Computed values

Hg4Cd3Se2Te5 in R3m; r²SCAN; lowest optical phonon at the zone centre (negative if imaginary): 13.36 cm⁻¹
LiAg2Si in Fm-3m; AM05; lowest optical phonon at the zone centre (negative if imaginary): 106.2 cm⁻¹
ordered Hg0.5Mg0.5Se0.75Te0.25 in P-4m2; LDA; lowest optical phonon at the zone centre (negative if imaginary): 17.96 cm⁻¹
Ni2GeO4 in Fd-3m, -2% biaxial strain in the (001) plane; PBEsol0; lowest optical phonon at the zone centre (negative if imaginary): 170.6 cm⁻¹
ordered Cd0.5Mg0.5Se in Pmc21; LDA; lowest optical phonon at the zone centre (negative if imaginary): 32.53 cm⁻¹
ScAsSe in I4/mmm; SOGGA11; lowest optical phonon at the zone centre (negative if imaginary): -116.2 cm⁻¹
GaLu3C2F4 in Cm; r²SCAN; lowest optical phonon at the zone centre (negative if imaginary): -61.96 cm⁻¹; mean electronic relative permittivity: 5.063; long-wavelength refractive index (mean over directions): 2.250
AlNb4C2P in P-6m2; PET-MAD-S 1.6 (machine-learned potential); lowest optical phonon at the zone centre (negative if imaginary): 102.8 cm⁻¹
GaB2 in P6/mmm; HSE06; lowest optical phonon at the zone centre (negative if imaginary): 110.4 cm⁻¹
NbRu2RhAl2 in P4mm; PBEsol; lowest optical phonon at the zone centre (negative if imaginary): 111.5 cm⁻¹
SnTi2 in P63/mmc, (0001)-plane biaxial strain: +1.5%; r²SCAN; lowest optical phonon at the zone centre (negative if imaginary): 86.68 cm⁻¹
MgSr2BN3 in P4/mmm; PBEsol; lowest optical phonon at the zone centre (negative if imaginary): -187.3 cm⁻¹
In2CuAgSe4 in I-4; optPBE-vdW; lowest optical phonon at the zone centre (negative if imaginary): 32.51 cm⁻¹
ordered In0.125Ga0.875Se0.75S0.25 in P3m1; r2SCAN+D3(BJ); lowest optical phonon at the zone centre (negative if imaginary): 12.49 cm⁻¹
ordered CuIn0.5Ga0.5S2 in I-4, strained +5.4% in shear between [001] and [110]; PBEsol; lowest optical phonon at the zone centre (negative if imaginary): 75.49 cm⁻¹
Al2CuAgS4 in I-42m; PET-OMat-S+D3(BJ) (machine-learned potential); lowest optical phonon at the zone centre (negative if imaginary): 61.94 cm⁻¹; mean lattice thermal conductivity at 300 K: 2.264 W/(m K); lattice thermal conductivity across the c axis at 300 K: 2.894 W/(m K); lattice thermal conductivity along the c axis at 300 K: 1.006 W/(m K); mean lattice thermal conductivity at 300 K with a single isotope of each element: 2.272 W/(m K)
Ta4Nb in R-3m; MACE-MPA-0 (machine-learned potential); lowest optical phonon at the zone centre (negative if imaginary): 93.75 cm⁻¹
InAl3N2P2 in P3m1; PET-OMat-S (machine-learned potential); lowest optical phonon at the zone centre (negative if imaginary): 59.60 cm⁻¹
CuCsC2 in P4/mmm; PET-OMat-S (machine-learned potential); lowest optical phonon at the zone centre (negative if imaginary): 28.95 cm⁻¹
ordered Sc0.75Ga0.25N in I4/mmm, under an applied pressure of 7.5 GPa; PET-OMat-S+D3(BJ) (machine-learned potential); lowest optical phonon at the zone centre (negative if imaginary): 130.3 cm⁻¹
Cu3Si2 in R-3m, strained +3.38% in shear between [0001] and [1-100]; r²SCAN; lowest optical phonon at the zone centre (negative if imaginary): 77.66 cm⁻¹
TiBaLi2O4 in I-42m, +0.75% uniaxial deformation along [001]; r²SCAN; lowest optical phonon at the zone centre (negative if imaginary): 140.4 cm⁻¹; mean electronic relative permittivity: 3.483; long-wavelength refractive index (mean over directions): 1.866; birefringence (extraordinary less ordinary index): 0.030
Pd4Y3LaO10 in Pm, +2.4% biaxial strain parallel to (001), zero out-of-plane strain; PBEsol; lowest optical phonon at the zone centre (negative if imaginary): 85.13 cm⁻¹
InCuNiHf in F-43m, (001)-plane biaxial strain: -1%; PBEsol; lowest optical phonon at the zone centre (negative if imaginary): 132.6 cm⁻¹
ZrSn2Se6 in R-3; HSE06+D3(BJ); lowest optical phonon at the zone centre (negative if imaginary): 14.63 cm⁻¹
CuYSrS3 in Cmcm; LDA; lowest optical phonon at the zone centre (negative if imaginary): 61.13 cm⁻¹
Pb3CdS2Se2 in R3m, -3% uniaxial strain along [11-20]; r²SCAN; lowest optical phonon at the zone centre (negative if imaginary): 23.01 cm⁻¹
Zr2HfB6 in P6/mmm; HSE12; lowest optical phonon at the zone centre (negative if imaginary): 209.2 cm⁻¹
ordered W0.5Mo0.5S1.5Se0.5 in P3m1, +1.2% uniaxial deformation along [0001]; r2SCAN+D3(BJ); lowest optical phonon at the zone centre (negative if imaginary): 26.28 cm⁻¹
W2Ta in Cmcm; r²SCAN; lowest optical phonon at the zone centre (negative if imaginary): 123.1 cm⁻¹
Lu2Si2Se7 in C2/m; PBEsol; lowest optical phonon at the zone centre (negative if imaginary): -124.7 cm⁻¹
RbZnAlBr6 in P312; PET-OMAD-S (machine-learned potential); lowest optical phonon at the zone centre (negative if imaginary): 46.17 cm⁻¹